Calculated properties

Crystal & Symmetry & Theory & Result \\
\hline
Be$_{2}$CuAlS$_{4}$ & I$\bar{4}$2m, No. 121 & DFT (PBEsol) & shear modulus (Hill average) 48.86 GPa; Young's modulus (Hill average) 125.0 GPa; elastic constant C11 134.2 GPa; elastic constant C12 68.83 GPa; elastic constant C13 74.35 GPa \\
Cd$_{3}$HgSe$_{2}$STe & Cm, No. 8 & PET-MAD-S 1.6 (machine-learned potential) & shear modulus (Hill average) 14.01 GPa; Young's modulus (Hill average) 38.15 GPa; highest zone-centre vibration of the computed cell 245.4 cm⁻¹; energy of mixing from Cd3HgSe3Te and Cd3HgS3Te in the Cm structure -0.211 meV/atom; Poisson's ratio (Hill average) 0.361; longitudinal speed of sound in a polycrystal 3.278 km/s \\
NaScTiPbO$_{6}$ & R3, No. 146 & MACE-MPA-0 (machine-learned potential) & shear modulus (Hill average) 56.91 GPa; Young's modulus (Hill average) 148.6 GPa; elastic constant C11 223.9 GPa; elastic constant C12 103.1 GPa; elastic constant C13 76.61 GPa; elastic constant C33 192.2 GPa \\
scheelite LuVO$_{4}$ & - & PET-OMAD-S (machine-learned potential) & shear modulus (Hill average) 49.21 GPa; Young's modulus (Hill average) 128.7 GPa; elastic constant C11 185.4 GPa; elastic constant C12 66.05 GPa; elastic constant C13 78.15 GPa; elastic constant C33 189.0 GPa \\